Calculations on Ti substituting for Si at the (112)[1-10] symmetric tilt grain boundary in C11b MoSi2 (substituting on the most open Si site, one solute atom per 0.82 nm²) with r2SCAN meta-GGA (remark: not checked against measurements) yield a segregation energy relative to a substitutional site in bulk MoSi2 (negative = favorable segregation) of -0.34 eV.

With harmonic transition-state theory on optB88-vdW//rev-vdW-DF2, we obtain for the step in which adsorbed Al(C2H5)2 and adsorbed TaBr5 react to give adsorbed Al(C2H5)2Br and adsorbed TaBr4 on Al-terminated Al3Ta(110) (remark: the same calculation in rev-vdW-DF2 missed its lab check on barriers; a lower minimum lies just before the saddle) a log₁₀(k_1/s⁻¹), forward step, per site with θ = 1 for each adsorbed reactant, T = 200 °C of 12.0, a log₁₀(k_1/s⁻¹), forward step, per site with θ = 1 for each adsorbed reactant, T = 300 °C of 11.9 and a log₁₀(k_1/s⁻¹), forward step, per site with θ = 1 for each adsorbed reactant, T = 400 °C of 11.8.

Calculations on interstitial H near the interface of SiO2 on the polar faces of 4H-SiC (2.4 Å into the 4H-SiC from interface 2, the C face, (000-1), of 4H-SiC against SiO2, bonded to 1 C + 1 Si at charge +1, bonded to 1 C at charge -1) with TASK (remark: one site in one model; one charge is only metastable; the same calculation in HSE06 missed its lab check) yield an E(+1/0) − E_V in terms of the 4H-SiC valence band edge of -0.26 eV.

With PBE0-D3(BJ)//ωB97X-D3(BJ), we obtain for the dissociative attachment process e + RuOF → F + RuO⁻ in the gas phase (remark: not checked against measurements; a ground state's spin is unsure) a thermodynamic threshold (T = 0 K) of 3.23 eV.

Calculations on an O atom (bonded to 2 In and 1 Ga; 2.53 Å from the defect) at interstitial H (charge -1; as a hydroxyl; nearest metals Ga at 2.5 Å, In at 2.7 Å, In at 3.0 Å, In at 3.0 Å and In at 3.3 Å) in amorphous indium gallium zinc oxide with an atomic ratio of In:Ga:Zn = 3:1:1 with HSE06 on r2SCAN geometries (remark: such values missed their lab check; a learned potential made the glass; it may ionize in a larger cell; metals trap two of the electrons, and in HSE06 such forms are almost never as stable as charge +1; includes a lasting rearrangement of the glass; the sign means little, as η is near 1) yield a nuclear quadrupole coupling constant C_Q of ¹⁷O of 3.85 MHz.

Calculations on gaseous Zr(MeCp)2Me (name: methylbis(methylcyclopentadienyl)zirconium) with ωB97M-V without VV10//ωB97X-D3(BJ) yield a μ of 1.26 D.

Calculations on CH3NC(CH3)(O)NCH3* → Me-amd* + O* on the Ru(10-15) surface (Me-amd: N,N'-dimethylacetamidinate) with rev-vdW-DF2 (remark: this method missed its lab check) yield an E_a from the adsorbed reactant of 0.50 eV.

With rev-vdW-DF2, we obtain for the reaction cyclo[CH2CH2CH2CH2CHCH]* → cyclo[CH2CH2CH2CHCHCH]* + H* on Si-terminated C49-TiSi2(021) (axes a < c < b) (remark: this method missed its lab check) an E_a from the adsorbed reactant of 1.08 eV and an E_a,app (from the gas-phase reactant) of -0.11 eV.